Computed values

AlMo2N5 [P-1, #2] | r²SCAN | formation enthalpy: -0.61 eV atom⁻¹
Y5N4 [C2/c] | r²SCAN | formation enthalpy: -1.73 eV atom⁻¹
ZnSnSiO5 [Pnma] | r²SCAN+rVV10 | formation enthalpy: -2.23 eV atom⁻¹
RuNbO5 [P21/c] | r²SCAN+rVV10 | formation enthalpy: -1.98 eV atom⁻¹
MgTa2N4 [P4_122, #91] | r²SCAN | formation enthalpy: -1.22 eV atom⁻¹
ZnCo3Fe7GeO16 [P1, #1] | r²SCAN+U | formation enthalpy: -1.63 eV atom⁻¹
HfPdGe [Pnma, #62] | r²SCAN | formation enthalpy: -0.86 eV atom⁻¹
ZrS2 [P21/m], no spin | r²SCAN+rVV10 | formation enthalpy: -1.79 eV atom⁻¹ [experimental value: ZrS2 (hexagonal, P-3m1): formation enthalpy = -577.4 kJ/mol (298 K)]
Al2Hf3N5 [R3m] | r²SCAN | formation enthalpy: -1.66 eV atom⁻¹
YGaMoO6 [P2_1/c, #14] | r²SCAN | formation enthalpy: -2.64 eV atom⁻¹
FeVO3 [R3c, #161] | r²SCANh | formation enthalpy: -2.33 eV atom⁻¹
LiBe4N3 [P2_1, #4] | r²SCAN | formation enthalpy: -1.13 eV atom⁻¹
CsK2LiGe2Si2 [Pnma] | r²SCAN | formation enthalpy: -0.26 eV atom⁻¹
InSiS [R-3m, #166] | r²SCAN+rVV10 | formation enthalpy: -0.34 eV atom⁻¹
CuSnP [R-3m] | r²SCAN+rVV10 | formation enthalpy: 0.01 eV atom⁻¹
TiTeF8 [P2_1, #4] | r²SCAN+rVV10 | formation enthalpy: -2.95 eV atom⁻¹
CuFeO(AsO4) [Pnnm, #58] | r²SCAN | formation enthalpy: -1.31 eV atom⁻¹
ScO [Fm-3m] | r²SCAN | formation enthalpy: -3.12 eV atom⁻¹
FeHf2ZrN5 [C2/m, #12] | r²SCAN | formation enthalpy: -1.45 eV atom⁻¹
Sn3GeTe4 [I-43m] | r²SCAN+rVV10 | formation enthalpy: -0.21 eV atom⁻¹
TcClF3 [P2_1/c, #14] | r²SCAN+rVV10 | formation enthalpy: -2.03 eV atom⁻¹
ScTi3O6 [C2/m, #12] | r²SCAN+U | formation enthalpy: -3.33 eV atom⁻¹
Ba3MoS6 [P1, #1] | r²SCAN | formation enthalpy: -1.70 eV atom⁻¹
Cu2W2O7 [C2/m, #12] | HSE | formation enthalpy: -1.67 eV atom⁻¹